crystal; symmetry; system; method; result
Pd6FeHf; P4/mmm, #123; neutral Pd-site vacancy (next to 4 Hf and 8 Pd), 32 atoms per supercell; PBEsol+DMFT; "maximum long-time d-shell magnetic moment in the paramagnetic phase 2.964 Bohr magnetons; largest instantaneous d-electron local moment 3.064 Bohr magnetons"
PdMnTe; R3m, #160; substitutional Mg impurity at the Mn site, 1/8 substitution; PBEsol+DMFT; "maximum long-time d-shell magnetic moment in the paramagnetic phase 4.208 Bohr magnetons; largest instantaneous d-electron local moment 4.263 Bohr magnetons"
VZr2Si2 (1 0 0) surface; P4/mbm, #127; 13.3 Å thin film; PBEsol+DMFT; "maximum long-time d-shell magnetic moment in the paramagnetic phase 2.241 Bohr magnetons; largest instantaneous d-electron local moment 2.772 Bohr magnetons"
V2Se3; P2_1/m, #11; -; PBEsol+DMFT; "maximum long-time d-shell magnetic moment in the paramagnetic phase 0.639 Bohr magnetons; largest instantaneous d-electron local moment 1.973 Bohr magnetons; quasiparticle mass enhancement 1/Z 1.680"
L12 Rh3Ta (1 1 1) surface; -; 6.7 Å thin film; PBEsol+DMFT; "maximum long-time d-shell magnetic moment in the paramagnetic phase 0.111 Bohr magnetons; largest instantaneous d-electron local moment 1.277 Bohr magnetons; quasiparticle mass enhancement 1/Z 1.152"
CrZnLa2O6 (11-20) surface; R-3, #148; 11.1 Å thin film; PBEsol+DMFT; "maximum long-time d-shell magnetic moment in the paramagnetic phase 2.906 Bohr magnetons; largest instantaneous d-electron local moment 3.067 Bohr magnetons"
CoB2SnO6; R-3; Sb substituting for Sn, 1 in 4; PBEsol+DMFT; "maximum long-time d-shell magnetic moment in the paramagnetic phase 2.877 Bohr magnetons; largest instantaneous d-electron local moment 2.899 Bohr magnetons"
NbCs2Br2I4; I4/mmm, #139; -; PBEsol+DMFT; "maximum long-time d-shell magnetic moment in the paramagnetic phase 0.982 Bohr magnetons; largest instantaneous d-electron local moment 1.719 Bohr magnetons"